With r2SCAN+rVV10, we obtain for a gain peak (mostly the antisymmetric C-H stretch of CH3 bonded to N) in the infrared difference spectrum (after less before, reacting groups only, field normal to the surface, 20 cm-1 line width) of the step Hf(NEtMe)4 → Hf(NEtMe)3* + NEtMe* on bare Ge(100), with buckled dimers (p(2×2)) (1.3 nm² cell) (remark: not checked against measurements; the product may have lower forms) an infrared intensity gained (per cell, as that of one line of the same height) of 13 km/mol.

Calculations on Mn on Ga's site next to a vacancy of Ga in wurtzite GaN in P63mc (charge +2, spin 5/2, about Cs symmetry, nucleus: Ga with 4 N at 1.93 to 1.94 Å, 5.57 Å from the atom with the most spin, mean of 2 alike) with r2SCAN on HSE06 geometries (remark: a state with opposed spins is lower; the ground state is unsure) yield a quadrupole coupling eQVzz/h of ⁶⁹Ga of 11.2 MHz and a net spin on the atom (in its Voronoi cell) of -0.006 electrons.

Calculations on a Si vacancy with added 4 H near the interface of SiO2 on the polar faces of 4H-SiC (0.7 Å from the SiO2/4H-SiC(0001) Si-face interface (interface 1), on the 4H-SiC side) with r2SCAN (remark: one site in one model; the defect moves or rebonds away from this site; includes a wider rearrangement of the stack; its depth differs with its charge; not checked against measurements) yield a binding energy (positive if bound) relative to 4 free H atoms (charge +1 before and after) of 10.21 eV.

With r2SCAN+rVV10, we obtain for hydroxylated m-ZrO2(001) (7.5 bridging OH nm⁻²) after exchange of 0.9 OH nm⁻² for Cl (1.07 nm² surface cell) a mean Bader charge (added Cl bonded to 2 Zr) of -0.70 e and a mean Cl-Zr bond length (added Cl bonded to 2 Zr) of 2.664 Å.

With binary-encounter-Bethe (BEB) theory on Hartree-Fock orbitals with an ωB97M-V threshold, we obtain for gaseous ZrCpMe3 (name: (cyclopentadienyl)trimethylzirconium) (remark: not checked against measurements) an electron-impact ionization rate coefficient (Maxwellian electrons, kT = 2 eV) of 9.6e-16 m³/s and an electron-impact ionization rate coefficient (Maxwellian electrons, kT = 3 eV) of 6.7e-15 m³/s.

With transition-state theory on r2SCAN+rVV10, we obtain for the reaction Si-O + H2S → Si-SH + H-O of one molecule with one Si-O bond in Si2N2O with an amorphous structure (at one 1.63 Å bond selected for low transition-state and product energies, attacked Si coordinated by 3 O and 1 N, leaving O by 2 Si, Si–O–Si angle 120°) (remark: not checked against measurements; a learned potential made the glass; may be several orders of magnitude too high; the attacked bond doesn't fully break; no tunnelling or back reaction) a log10 of the rate constant in s⁻¹ (once the molecule is beside the bond, 25 °C) of 4.0 and a log10 of the rate per bond in s⁻¹ (in equilibrium with the gas at 1 bar, 25 °C) of -6.4.

With r2SCAN, we obtain for a pair of substitutional tantalum (replacing ruthenium) and interstitial oxygen atoms in hexagonal Ru in P63/mmc, hexagonal (supercell of 96 sites, d_pair = 1.94 Å, no host neighbors in common, CN(O–Ru) = 3) a shortest O-Ru distance of 1.87 Å.

With optB88-vdW//rev-vdW-DF2, we obtain for the reaction Hf(MeCp)2(CH3)* → Hf(MeCp)(CH3)* + (MeCp)* on Si-terminated HfSi(210) (axes b < c < a) (remark: the same calculation in rev-vdW-DF2 missed its lab check) an activation barrier from the adsorbed reactant of 0.31 eV.

Calculations on the O atom (of those within 4 Å) whose 1s level changes most at an O vacancy (charge 0) in amorphous phase of InGaZnO4 (270 K/ps quench) with r2SCAN with a full core hole (remark: such values missed their lab check; a learned potential made the glass; some sites may ionize in a larger cell; some sites aren't minima in HSE06; some sites include a lasting rearrangement of the glass) yield a shift of the onset of the O K-edge absorption (relative to the same atom without the defect, mean over 32 sites) of -0.32 eV, a shift of the onset of the O K-edge absorption (relative to the same atom without the defect, lowest of 32 sites) of -0.98 eV, a shift of the onset of the O K-edge absorption (relative to the same atom without the defect, highest of 32 sites) of 0.20 eV, a scatter (1σ) of the shift of the onset of the O K-edge absorption (over 32 sites) of 0.31 eV, a shift of the onset of the O K-edge absorption (relative to the same atom without the defect, mean over the 3 sites where it's bonded to 2 Ga and 1 Zn) of -0.16 eV and a shift of the onset of the O K-edge absorption (relative to the same atom without the defect, mean over the 3 sites where it's bonded to 2 In, 1 Ga and 1 Zn) of -0.51 eV.

With PBEsol on HSE06 geometries, we obtain for a Cr atom occupying an In lattice site in cubic In2O3 (charge +2, spin 1/2, on the In site with 6 O at a mean 2.19 Å, about C2 symmetry, nucleus: In with 6 O at 2.16 to 2.33 Å, 3.73 Å from the atom with the most spin, mean of 2 alike) a quadrupole coupling eQVzz/h of ¹¹⁵In of 173 MHz and a net spin on the atom (in its Voronoi cell) of 0.001 electrons.

Calculations on the band of the Si-O stretch of OH bonded to Si (mixed with the motion of the slab's own bonds; 2 modes per cell) at the reacting site before the step O-SiH2I* + H2O → O-SiH2(OH)* + HI (earlier: SiH2I2 binds at O-H and loses I as HI) on (101)-oriented alpha-cristobalite SiO2 with 4.9 Q3 Si-OH surface sites per nm² (cell area 1.6 nm²) with rev-vdW-DF2 (remark: such values missed their lab check in r2SCAN+rVV10) yield a harmonic wavenumber (intensity-weighted mean) of 921 cm-1.

Calculations on the second transition state for hydrolysis of the Si–N bond in the SiBN cluster model SiF3-NHBH2 in water (3 further explicit waters, in pure water, associative path; at this point: 3 H transfers) with ωB97M-V/SMD//B3LYP-D4 yield a Si-N Wiberg bond order (bond to the leaving group) of 0.54, an intrinsic atomic orbital charge on the central Si of 1.99 e and an intrinsic atomic orbital charge on the leaving N of -0.93 e.

Calculations on a Ga atom (bonded to 4 O at 1.78 to 1.91 Å) in glassy Ga2O3 (defect-free, melt-quenched sample 5) with r2SCAN (remark: such values missed their lab check; a learned potential made the glass; the sign means little, as η is near 1) yield a quadrupole coupling C_Q of ⁷¹Ga of 20.5 MHz and a field-gradient asymmetry η of 0.91.

With optB88-vdW//rev-vdW-DF2, we obtain for the reaction AlH(CH3)2* → AlH(CH3)* + CH3* on Al/Ir-terminated IrAl(110) precovered with 7.8 CH3 per nm² (1.02 nm² cell) (remark: this method puts whole depositions too far uphill; an adsorbed state may be short-lived; the surface itself rearranges; the layer rearranges into a higher form than its reference, and a lower one may exist) a reaction energy (each species adsorbed separately) of 0.60 eV.

Calculations on the reaction HCHO* → HCO* + H* on Mo(110) precovered with 10.7 O per nm² (1.12 nm² cell) with harmonic transition-state theory on r2SCAN+rVV10//rev-vdW-DF2 (remark: the same calculation in rev-vdW-DF2 missed its lab check on clean surfaces' barriers; the layer has a lower arrangement that the search missed) yield a log10 of the forward rate constant in s⁻¹ (200 °C) of 4.9, a log10 of the forward rate constant in s⁻¹ (300 °C) of 6.4 and a log10 of the forward rate constant in s⁻¹ (400 °C) of 7.4.

Calculations on a Co atom occupying a Ti lattice site in anatase TiO2 (charge +1, spin 1, about Cs symmetry, nucleus: O with 1 Co at 1.85 Å and 2 Ti at 1.97 Å, 1.85 Å from the atom with the most spin) with r2SCAN on HSE06 geometries (remark: a lower, rearranged state exists) yield a quadrupole coupling eQVzz/h of ¹⁷O of -5.39 MHz and a net spin on the atom (in its Voronoi cell) of 0.056 electrons.

With r2SCAN, we obtain for a vacancy–O defect pair (v_{Al}–O_{i}) in monoclinic Al8Mo3 in C2/m, monoclinic (Al vacancy at the 4i site, nearest neighbor Mo at 2.55 Å, β = 101°) (remark: not checked against measurements) a formation energy relative to that of O's most stable site (extreme Al-rich limit, where a native defect costs no energy) of 3.48 eV, a formation energy relative to that of O's most stable site (extreme Mo-rich limit, where a native defect costs no energy) of 0.93 eV and a formation energy relative to that of O's most stable site (chemical potentials midway between their two extremes) of 1.58 eV.

Calculations on polar o-ZrO2 co-doped with cation-site Y (6.25%) and anion-site Cl (3.12%) (fully relaxed at zero stress, one Zr30Y2O62Cl2 special quasirandom structure, uniform switching path that exchanges the polar and spacer layers) with r2SCAN (remark: not checked against measurements) yield an energy of the reversed state relative to the start, with the dopants left in place of 47.6 meV per formula unit and a spontaneous polarization (half the charge switched along c) of 42.3 μC/cm².

With HSE06 ΔSCF on r2SCAN geometries, we obtain for the nearest metal to an H on metal at an O vacancy holding one H (charge -1; with two electrons trapped on metals) in amorphous In-Ga-Zn oxide (In:Ga:Zn = 1:3:6) (remark: not checked against measurements; a learned potential made the glass; most sites may ionize in a larger cell; most sites are probably less stable than at charge +1) a scatter (1σ) of the core-level Ga 2p binding-energy shift (over 11 sites where that is Ga) of 0.27 eV.

With HSE06 ΔSCF on r2SCAN geometries, we obtain for Ti on Si's site next to interstitial C in 4H-SiC in P63mc (4H polytype, charge 0, on the Si site with 4 C at 1.88 to 1.89 Å and the C site with 4 Si at 1.89 Å, atom: C with 1 C at 1.34 Å, 1 Si at 1.73 Å and 1 Ti at 2.01 Å, part of the defect) (remark: such values missed their lab check; less sure, as charge may have moved towards the hole) a core-level C 1s binding-energy shift (relative to the mean over C's sites in the perfect crystal) of 0.69 eV.

With r2SCAN, we obtain for a Ga atom (bonded to 4 O; 1.56 Å from the defect) at an O vacancy (charge +2; the missing O was bonded to 3 Ga; nearest metals Ga at 1.6 Å, Ga at 2.0 Å, Ga at 2.1 Å, In at 2.9 Å and Ga at 3.6 Å) in amorphous In-Ga oxide (In:Ga = 1:5) (remark: such values missed their lab check; a learned potential made the glass) a quadrupole coupling C_Q of ⁷¹Ga of -12.5 MHz and a field-gradient asymmetry η of 0.75.

Calculations on near-interfacial O_i defect in an a-HfO2/a-In2O3 stack (charge-dependent bonding (+2: 2 Hf + 1 O, -2: 3 Hf), 2.5 Å within a-HfO2 from interface 1) with HSE06 (remark: one site in one model; this method missed its lab check) yield an isotropic O-17 hyperfine coupling of the atom with the most spin (charge state +1) of -57.9 MHz.

With ωB97X-D3(BJ), we obtain for the formation of IrH(SiHCl2)Cl(CO)3 from IrCl(CO)3 and SiH2Cl2 by gas-phase oxidative addition a Hirshfeld charge on the Ir in the first reactant of 0.00 e, a Si-H distance (reacting bond in the second reactant) of 1.47 Å, a Si-H Mayer bond order (reacting bond in the second reactant) of 0.94 and a Hirshfeld charge on the Si in the second reactant of 0.35 e.

With HSE06 on r2SCAN geometries, we obtain for a Zn atom (bonded to 4 O at 1.90 to 2.07 Å) (the higher in coupling of 2 such) in amorphous indium gallium zinc oxide with an atomic ratio of In:Ga:Zn = 5:1:6 (defect-free, melt-quenched sample 5) (remark: such values missed their lab check; a learned potential made the glass; the sign means little, as η is near 1) a quadrupole coupling C_Q of ⁶⁷Zn of 21.9 MHz.